Q: What does RPBE + harmonic transition-state theory on rescaled r²SCAN geometries and vibrations give for one nitrogen atom introduced into the amorphous MoN structure (without quantum tunnelling, averaged across cells) (remark: not checked against measurements; the glass itself settled at a saddle, which makes this unsure; a most stable site has a host atom moved to another place, and a lower one may have been missed; one hop may have a higher saddle; the chain of hops may not join up in DFT; leaves out a cell with no converged saddle; exchange with the host's own atoms wasn't searched, and may be easier; for H in metallic glasses such barriers are mostly above the measured ones; a learned potential made the glass; may be off by several orders of magnitude)?
A: The log10 of the diffusion coefficient in m²/s at 25 °C is -45.6, the log10 of the diffusion coefficient in m²/s at 100 °C is -37.7 and the log10 of the diffusion coefficient in m²/s at 400 °C is -23.9.

Task: estimate the PBE0-D3(BJ)/SMD//B3LYP-D4 with 12 explicit outer waters result for the aqueous equilibrium C2H3N3 ⇌ C2H2N3⁻ + H⁺ (ligand, in any protonation state: 1,2,4-triazole) (remark: the method's mean absolute error on like measurements is 1.6 log units).
Answer: acid ionization constant (pK_a) at 25 °C 8.9

Q: What does DFT (r2SCAN) give for Ni migration by the interstitial mechanism in TiC (Fm-3m) (remark: not checked against measurements)?
A: The migration energy for three-dimensional diffusion is 1.57 eV and the formation energy of the highest transition state for Ni migration, referenced to bulk Ni is 6.50 eV.

Q: What does rev-vdW-DF2//r²SCAN+rVV10 give for the reaction SiMe3(NMe2) → SiMe3* + NMe2* (dissociative adsorption) on bare Au(111) (1.16 nm² cell) (remark: r2SCAN+rVV10 missed its lab check on barriers)?
A: The activation barrier from the adsorbed state is 1.88 eV, the TS energy vs. separated reactants is 1.13 eV and the energetic span of the reaction path (largest rise from any state to a later one) is 1.88 eV.

Q: What does r²SCAN+rVV10 give for P21/c HfO$_2$ with 6.25% of the cations replaced by Si (+2% biaxial strain relative to the polar phase's (001) plane, lowest-energy orientation for this phase, one Hf$_{30}$Si$_2$O$_{64}$ SQS cell)?
A: The effective CN of Si is 4.4, the mean bond length at Si sites is 1.723 angstrom, the effective CN of Hf is 6.5, the mean bond length at Hf sites is 2.116 angstrom, the effective CN of O is 3.1 and the mean bond length at O sites is 2.072 angstrom.

Q: What does RPBE + transition-state theory with a kT/h prefactor give for a Si dangling bond with three Si back-bonds near the SiO$_2$/Si$_{0.75}$Ge$_{0.25}$(001) interface, the Si$_{0.75}$Ge$_{0.25}$ strained to Si (0.8 Å into the Si0.75Ge0.25 from interface 2, total charge 0, reaction: Si• + HF → Si-F + H) (remark: one path at one site in one model; the released atom ends up bonded, not free; the products have a lower arrangement; not checked against measurements)?
A: The base-10 logarithm of the reverse rate constant (s⁻¹) including zero-point energy at 125 °C is -1.1 and the base-10 logarithm of the reverse rate constant (s⁻¹) including zero-point energy at 400 °C is 4.9.

Q: What does HSE06 on r²SCAN geometries give for an O atom (neighbours Zn at 1.99 Å (which has 4 O), Zn at 2.16 Å (5 O), In at 2.21 Å (5 O), In at 2.22 Å (6 O); 2.57 Å from the defect) with the most spin in its sphere at interstitial H (charge 0; as H on metal; nearest metals Zn at 1.7 Å, Zn at 1.7 Å, Zn at 3.3 Å, Ga at 3.4 Å and In at 3.5 Å) in amorphous InGaZnO_x (In/Ga/Zn molar ratio 1/1/4) (remark: a learned potential made the glass; the structure isn't a minimum in HSE06; this form is never the stable one in HSE06)?
A: The isotropic hyperfine interaction constant of the ¹⁷O nucleus is -22.0 MHz, the ¹⁷O hyperfine principal value (smallest in magnitude) is 18.0 MHz, the intermediate-magnitude ¹⁷O A-tensor principal component is 19.0 MHz and the ¹⁷O hyperfine coupling A$_{zz}$ (largest-magnitude principal value) is -104 MHz.

Task: estimate the r²SCAN+rVV10 result for a surface O atom (bonded to H and Ti; accepting an H bond from O, donating an H bond to O; 0.1 Å below the surface's top heavy atom; O-Ti 1.77 Å; one of 3 alike) of hydroxylated anatase TiO$_2$(001) surface (4.7 terminal OH/nm²) (remark: the real surface's full reconstruction is left out).
Answer: interatomic distance between bonded O and H atoms 1.00 angstrom, H-to-acceptor separation in the H bond donated to oxygen 1.57 angstrom and H-to-acceptor distance in the hydrogen bond received from oxygen 2.25 angstrom

Q: What does DFT (r2SCAN) give for a Ga atom (neighbours O at 1.80, 1.85, 1.90 and 1.92 Å; nearest metal Ga at 2.65 Å; 1.84 Å from the defect) at an O vacancy (charge +1; the missing O was bonded to 2 Ga and 1 Zn; nearest metals Ga at 1.8 Å, Zn at 2.1 Å, Ga at 2.2 Å, Zn at 2.8 Å and Ga at 3.2 Å) in amorphous InGaZnO_x (In/Ga/Zn molar ratio 2/3/1) (remark: a learned potential made the glass; it may ionize in a larger cell; this form is never the stable one in HSE06)?
A: The s-channel spin population in the atom's projector augmented-wave sphere is 0.004 electrons, the α minus β p-electron population in the atom's PAW sphere is 0.003 electrons and the spin-up minus spin-down d occupation in the atom's PAW sphere is 0.002 electrons.

Q: What does r²SCAN+rVV10 give for a surface O atom (bonded to 2 Zr, and to Mo of the adsorbate; 0.2 Å above the adsorbate-free surface's top heavy atom) beside intact adsorbed MoO2Cl2 on clean monoclinic ZrO$_2$($\bar{1}$11) surface (0.75 nm⁻² coverage) (remark: at best metastable, as a reacted form is lower)?
A: The minimum bond distance r$_{min}$(O–Zr) is 2.23 angstrom, the longest O–Zr bond length is 2.42 angstrom and the length of the O-Mo bond to the adsorbed species is 1.86 angstrom.

Q: What does DFT (r2SCAN) give for an O vacancy with added 2 H near the interface of amorphous SiO2 on amorphous InGaZnO4 (model 2) (0.5 Å into the amorphous InGaZnO4 from interface 1) (remark: one site in one model; includes a wider rearrangement of the stack; a lower structure may be missing; the passivant doesn't stay bonded at the defect; a nearby site is lower; a lower state of another sort isn't counted; an unsure charge correction; not checked against measurements)?
A: The defect passivation energy, H$_2$ molecule reference, mid-gap Fermi level of amorphous InGaZnO$_4$ (negative = energy released) is -2.43 eV.

Task: estimate the ωB97M-V//ωB97X-D3(BJ) result for gaseous TiCl4(NMe3) (name: tetrachloro(trimethylamine)titanium).
Answer: energy change of the cation on relaxation from the neutral geometry (cation consists of weakly bound fragments) -2.15 eV and change in anion energy upon geometry optimization from the neutral structure -0.52 eV

Task: estimate the optB86b-vdW result for a parallel bilayer of ZrS2 on GaSe in AbbA CaB stacking (sites lettered from the bottom, anions in capitals, strained to a common lattice) (remark: not checked against measurements).
Answer: absolute VBM position (referenced to the vacuum above) -5.960 eV and CBM energy referenced to the top-surface vacuum level -5.387 eV

Task: estimate the HSE06+rVV10 on r²SCAN+rVV10 geometries result for a lone Al atom on unsupported monolayer 1H-MoS$_2$ with one S vacancy on the upper face, under 2% in-plane biaxial tension (relaxed adsorption geometry, approach from above, periodic sheet of 80 atoms).
Answer: HOMO energy referenced to vacuum at the atom-bearing face -6.20 eV and lowest unoccupied level relative to vacuum on the atom side -4.90 eV

Task: estimate the DFT (r2SCAN) result for an O atom (bonded to 2 In and 1 Zn at 1.89 to 2.11 Å) in amorphous InGaZnO_x (In/Ga/Zn molar ratio 5/1/6) (quenched structure 1, no defects) (remark: such values missed their lab check; a learned potential made the glass).
Answer: ¹⁷O quadrupolar coupling constant C_Q 4.45 MHz and η$_Q$ 0.61

Task: estimate the rev-vdW-DF2 result for the reaction Ru(dmpd)2* → Ru(CH3C(CH2)CHC(CH2)CH2)(dmpd)* + H* on Ru(10-15) (dmpd: 2,4-dimethylpentadienyl).
Answer: C-H separation at the saddle point for the dissociating bond 1.44 angstrom, modulus of the imaginary harmonic frequency of the transition structure on a rigid slab 829 cm⁻¹, net atomic Bader charges summed over the adsorbate in the transition state -0.87 e and zero-point energy correction to the forward activation energy -0.10 eV

Task: estimate the r²SCAN+rVV10 result for a top Hf atom (originally bonded to 4 O and 3 Cl) carrying 4 C2H5 (the surface has 4 Cl fewer) on chlorinated m-HfO$_2$($\bar{1}$11) with 9.2 Cl/nm² (1.31 nm² supercell) (remark: includes the strain of a crowded layer).
Answer: q$_{Bader}$(Hf) 2.31 e, total Bader charge on the ligands -2.18 e, outward shift of the Hf atom 2.74 angstrom, length of the shortest bond between Hf and a surface atom 2.19 angstrom and N$_b$(Hf–surface), remaining 2

Task: estimate the DFT (r2SCAN) result for an O atom (bonded to 2 In and 2 Zn at 1.99 to 2.19 Å) in underdense amorphous InGaZnO$_4$ of density 5.24 g/cm³ (quenched structure 6, no defects) (remark: such values missed their lab check; a learned potential made the glass).
Answer: ¹⁷O quadrupolar coupling constant C_Q -1.45 MHz and η$_Q$ 0.51

Task: estimate the ωB97M-V/SMD//B3LYP-D4 with 12 explicit outer waters result for the aqueous equilibrium [MoO(OH)4]⁻ + Cl⁻ + H⁺ ⇌ [MoOCl(OH)3(H2O)]⁻ (remark: not checked against measurements, and ωB97M-V/SMD's mean absolute error on binding constants is 1.8 log units).
Answer: log K at 25 °C 2.0 and Δ$_r$G° at 25 °C -11.5 kJ mol⁻¹

Q: What does DD-r²SCAN give for a carbon divacancy in 4H-carborundum (P6$_3$mc) (ground-state configuration in each charge state) (remark: not checked against measurements)?
A: The (+2/+1) defect level above the top of the valence band is 1.42 eV, the linear pressure coefficient of ε(+2/+1) − E$_{VBM}$ is -5 meV/GPa and the pressure coefficient of E$_C$ − ε(+2/+1) is 8 meV/GPa.

Q: What does RPBE ΔSCF on r²SCAN+rVV10 geometries give for a Ni atom (bonded to 4 P) of gaseous tetrakis(trifluorophosphine)nickel (Ni(PF3)4) (isolated molecule) (remark: its lab check passed, but lacked some of these elements; its calibration, in a metal, may not carry over; less sure for a transition metal in a compound)?
A: The Ni 2p3/2 photoelectron peak position on a vacuum-referenced binding-energy scale calibrated with one experimental line is 861.73 eV.

Q: What does r²SCAN+rVV10//rev-vdW-DF2 give for the ligand-loss step Al(N(CH$_3$)$_2$)F_ads → AlF_ads + N(CH$_3$)$_2$_ads on the Al/Co-terminated CoAl(110) slab (remark: the same calculation in rev-vdW-DF2 missed its lab check; the slab's lower magnetic state isn't used)?
A: The activation energy (E$_a$) relative to the adsorbed reactant state is 0.36 eV.

Task: estimate the PBEsol + Boltzmann transport with electron-phonon scattering result for distrontium nitride (Sr$_2$N) (R$\bar{3}$m) (remark: the same calculation in r2SCAN missed its lab check on Hall coefficients for a constant mean free path; without dispersion, so weakly bound layers or chains may lie too far apart; so anisotropic that a polycrystal's value can lie far from the mean).
Answer: low-field Hall coefficient R$_0$ for H ∥ a at T = 295 K -8.21 ×10⁻¹⁰ m³/C, weak-field ordinary Hall constant at 295 K for a c-axis field (positive if hole-like) -5.68 ×10⁻¹⁰ m³/C, direction-averaged ordinary low-field Hall coefficient R$_H$ at 295 K (negative for electrons) -7.37 ×10⁻¹⁰ m³/C and Hall mobility μ$_H$ limited by electron-phonon scattering (T = 295 K, from orientationally averaged quantities) 81 cm²/Vs

Task: estimate the DFT (r2SCAN) result for an extra O atom in amorphous Al60Ti40 (in one cell, at the highest saddle of the easiest endless path, with nearby atoms Al 1.89, Ti 2.00, Ti 2.00, Al 2.04 Å away) (remark: a learned potential made the glass).
Answer: imaginary vibrational frequency of O in the fixed host (lowest of three modes) 56 cm⁻¹, frequency of the second-lowest of the three oxygen vibrational modes with the host held fixed 375 cm⁻¹ and wavenumber of the highest of three localised oxygen modes in a rigid host 513 cm⁻¹